DFT results

optB88-vdW//r²SCAN+rVV10 run on clean TiN(100), reaction Mo(C6H6)2 → C12H11Mo* + H* (by C-H scission, on the surface's metal atoms) at a full inhibitor layer of butanethiol (bound by BuSH → C4H9S* + ½ H2; 5.6 per nm²), 1.78 nm² periodic slab model (remark: not checked against measurements; from a constrained structure, not a true saddle; its electronic state is in doubt; the inhibitors move aside, over an unknown barrier; the reference layer relaxed to a lower form) finished: activation barrier (from the adsorbed state) = 7.12 eV
HSE06 (relaxed in HSE06) run on N dopant at the O site of amorphous In-Ga-O with cation ratio In:Ga = 1:5, site: O, original bonds: O–Ga 1.84 Å, O–Ga 1.90 Å, O–Ga 1.98 Å (remark: a learned potential made the glass; not checked against measurements, and a related check on crystals missed; one site in one model) finished: transition level below conduction band (+1/0) = 0.88 eV, transition level above valence band (+1/0) = 2.35 eV
PBE0-D3(BJ) run on gaseous MoCl5(NH2) finished: dipole moment = 3.44 D, HOMO energy = -8.43 eV, calculated HOMO-LUMO gap = 3.16 eV, zero-point energy = 87.9 kJ/mol, standard entropy at 298 K = 435 J/(mol K), harmonic wavenumber of the strongest infrared band = 391 cm-1
rev-vdW-DF2 run on reaction (Cp)* → cyclo[CCHCHCHCH]* + H* on Si-terminated TiSi(210) (axes b < c < a) (remark: not checked against measurements) finished: reaction energy (each species adsorbed separately) = -0.05 eV
r²SCAN-D4/SMD//B3LYP-D4 run on aqueous reaction of [GeF4-F]⁻ with H2O, aided by HF, that breaks the Ge–F bond, 1 M etchant, 3 more waters treated explicitly, associative channel (remark: this method missed its lab check) finished: Gibbs energy of the reactant complex relative to the separated reactants (25 °C) = 19.8 kJ/mol, Gibbs energy of the first transition state relative to the separated reactants (Ge-O forms, 25 °C) = 27.5 kJ/mol, Gibbs energy of the intermediate relative to the separated reactants (adduct, 25 °C) = -25.9 kJ/mol, Gibbs energy of the second transition state relative to the separated reactants (Ge-F breaks and 4 H transfers, 25 °C) = 31.5 kJ/mol, Gibbs energy of the product complex relative to the separated reactants (25 °C) = 21.5 kJ/mol
ωB97M-V/SMD//B3LYP-D4 run on Si–Br bond cleavage in SiH3-Br by HF2⁻ in aqueous solution, 1 M etchant, 3 more waters treated explicitly, associative channel (remark: this method missed its lab check; the change with temperature is unreliable; rough, as its top isn't a saddle) finished: Gibbs energy barrier at 80 °C (largest rise from the reactants or any minimum reached first) = 36.1 kJ/mol, log10 of the Eyring rate per bond in s⁻¹ (80 °C, 1 mol/L of etchant) = 7.5
DFT-PBEsol run on NiSi2, open [11-2] step on the (111) surface, fluorite structure, unreconstructed, terrace ending in a whole Si-Ni-Si layer, one layer high, from the vicinal (021) surface with terraces 3.8 Å wide, second lowest-energy edge termination in PBEsol at midway chemical potentials, whose least coordinated atom is Ni with 4 neighbours, with 1 fewer Si atom per period than the crystal and its terraces would have (remark: the same calculation in r2SCAN+rVV10 missed its lab check) finished: step formation energy per period (chemical potentials midway between the pure elements' limits) = 1247 meV, step formation energy per length (chemical potentials midway between the pure elements' limits) = 188.8 meV/Å, step formation energy per period (Ni-rich, at pure Ni's chemical potential) = 908 meV, step formation energy per period (Si-rich, at pure Si's chemical potential) = 1585 meV
transition-state theory on optB88-vdW//r²SCAN+rVV10 run on clean Ru(0001), MoO2Cl2 adsorbed on a full inhibitor layer of butanethiol (bound by BuSH → C4H9S* + ½ H2; 5.7 per nm²), less one molecule per cell,, 1.57 nm² periodic slab model (remark: not checked against measurements; it binds more strongly between the inhibitors; the adsorbed precursor is ionized, so this holds only at about one per cell; with estimated vibrations) finished: Arrhenius activation energy of molecular desorption (400 °C) = 0.91 eV, log10 of the rate constant of molecular desorption in s⁻¹ (250 °C) = 7.6, log10 of the rate constant of molecular desorption in s⁻¹ (400 °C) = 9.6, log10 of the rate constant of molecular desorption in s⁻¹ (550 °C) = 10.8
rev-vdW-DF2 run on single Ge-for-Ru substitution in the terminating Al/Ru plane of RuAl(110) (remark: this method missed its lab check on pure metals) finished: substitution energy (Ge taken from solid Ge, Ru returned to solid Ru) = -0.86 eV, segregation energy (from the like site 4.2 Å deep, negative if this site is favored) = -1.87 eV
DFT-HSE06 run on bixbyite In2O3 (Ia-3), interstitial Ti (remark: a lower state may be missing; less sure for a partly filled d or f shell; the host's gap may be too narrow; this method missed its lab check) finished: transition level above valence band (+4/+3) = 2.06 eV, transition level below conduction band (+4/+3) = 0.55 eV
HSE06 on r²SCAN geometries run on reduced-density amorphous InGaZnO4 (ρ = 4.75 g cm⁻³), In atom (neighbours O at 2.07, 2.08, 2.10, 2.17 and 2.24 Å; nearest metal Ga at 2.92 Å; 2.35 Å from the defect) at an O vacancy (charge +1; the missing O was bonded to 3 In; nearest metals In at 2.0 Å, In at 2.2 Å, In at 2.3 Å, Ga at 3.3 Å and Ga at 3.7 Å) (remark: a learned potential made the glass; this form is never the stable one in HSE06) finished: net s spin on the atom (in its PAW sphere) = 0.011 electrons, net p spin on the atom (in its PAW sphere) = 0.004 electrons, net d spin on the atom (in its PAW sphere) = 0.003 electrons
PBE0-D3(BJ)//ωB97X-D3(BJ) run on the gas-phase dissociative ionization e⁻ + B(PH3) → B⁺ + PH3 + 2 e⁻ (remark: not checked against measurements; a ground state's spin is unsure) finished: thermochemical threshold energy at 0 K = 9.34 eV
DFT-r2SCAN run on TiB2 (P6/mmm), Cu on Ti's site finished: Bader charge of Cu = 0.56 e, magnetic moment of Cu = 0.0 μB, relaxation volume = 0.3 Å³, shortest Cu-B distance = 2.38 Å, shortest Cu-Ti distance = 3.01 Å
r²SCAN+rVV10 run on Si(111) capped by a monolayer of H, one on each topmost Si, etch step (*Si)GeBr3 + H(g) → *Si• + GeHBr3(g) (H• breaking the last Ge-Si back bond, from the Ge side), in-plane supercell area: 1.15 nm2 (remark: its electronic state is in doubt; the saddle covers only a later part of the step) finished: zero-point correction to the activation barrier (from the start of the path) = -0.01 eV
PBEsol on r²SCAN+rVV10 geometries run on TiO2 in the rutile structure, (110) film strained 50% of the way to the lattice of IrO2, space group Cmm2, the ideal rutile cell's axes a ≤ b (remark: this method missed its lab check) finished: optical permittivity along a = 7.54, optical permittivity along b = 7.54, optical permittivity along c = 8.33
B2GP-PLYP-D3(BJ)//ωB97X-D3(BJ) run on gas-phase dissociation GaCl2(OtBu) → GaCl2 + OtBu (remark: not checked against measurements) finished: bond dissociation energy at 0 K = 3.87 eV
r²SCAN-D4//ωB97X-D3(BJ) run on gas-phase ion-pair formation e⁻ + BMe2Et → BMeEt⁺ + CH3⁻ + e⁻ (remark: not checked against measurements) finished: thermochemical threshold energy at 0 K = 10.23 eV
ωB97X-D3(BJ) run on transition state of the gas-phase oxygen transfer Ir(acac) + N2O → IrO(acac) + N2, singlet path; acac: acetylacetonate finished: magnitude of the imaginary frequency = 197 cm-1, Ir-N distance (shorter additional bond between the two reactants) = 1.96 Å, Ir-N Mayer bond order (shorter additional bond between the two reactants) = 0.74, Ir-N distance (longer additional bond between the two reactants) = 3.00 Å, Ir-N Mayer bond order (longer additional bond between the two reactants) = 0.23, total Hirshfeld charge on the first reactant's atoms = 0.30 e
transition-state theory on r²SCAN+rVV10 run on amorphous Al2O3 film surface with an areal OH density of 7.2/nm², reaction O-H* + MoCp2H2 → O-MoH2(C5H5)* + CpH (MoCp2H2 = bis(cyclopentadienyl)dihydridomolybdenum) at a full inhibitor layer of aniline (bound by aniline + OH* → C6H6N* + H2O; 4.5 per nm²), 1.11 nm² supercell, gas pressure 10 Pa (remark: not checked against measurements; from a constrained structure, not a true saddle; one patch of a glass that a learned potential made; the slab has a lower form; with estimated vibrations) finished: log10 of the prefactor of the reaction from the adsorbed state in s⁻¹ (250 °C) = 12.3, log10 of the rate constant of the reaction from the adsorbed state in s⁻¹ (250 °C) = -61.7
B3LYP-D4/C-PCM with 12 explicit outer waters run on aqueous [Cu(HO2)3(H2O)2]⁻, square pyramidal, doublet, ligand bound by 3 O, protonated at O ×3; ligand, in any protonation state: peroxide finished: mean bond length from Cu to the ligand's O = 1.973 Å, mean bond length from Cu to water = 2.268 Å, number of hydrogen bonds donated to the outer waters = 3, number of hydrogen bonds accepted from the outer waters = 9
r²SCAN+rVV10 run on adsorption system of ZrCl4 on hydroxylated HfO2(001) (monoclinic phase), 7.6 bridging OH nm^-2, adsorbed without dissociation, 0.95/nm² (remark: not checked against measurements) finished: adsorption energy (negative if bound) = -2.86 eV
DFT-PBEsol run on W (Im-3m), substitutional Fe (W site) at the 1/2⟨111⟩ dislocation of edge character, 1/2⟨111⟩(110) slip system, dislocation line along ⟨112⟩, one defect every 7.7 Å along the dislocation (remark: the same calculation in r2SCAN missed its lab check) finished: binding energy to the dislocation (positive if they attract) = 1.42 eV
PBEsol on r²SCAN geometries run on interstitial Al in a-SiCN:H with 39 at.% H, total charge +3, EF halfway between the band edges, sample mean over cells with the metal at each cell's lowest-energy site (remark: not checked against measurements; the glass is a bond-switching model; the glass settled further in some cells) finished: solution energy (against bulk Al) = 4.49 eV, solution energy (against a free Al atom) = 0.68 eV
LC-ωPBE-D3(BJ)/SMD//B3LYP-D4 run on aqueous cleavage of the Si-Si bond of SiH2(OH)-SiH2BH3⁻ (a cluster model of boron-doped silicon) by HF2⁻, 1 M etchant, 3 more waters treated explicitly, associative channel (remark: this method missed its lab check; no saddle was found, so a constrained structure stands in for it; continuum solvation is poor at so high a charge) finished: Gibbs energy of the first transition state relative to the separated reactants (Si-F forms, 25 °C) = 54.8 kJ/mol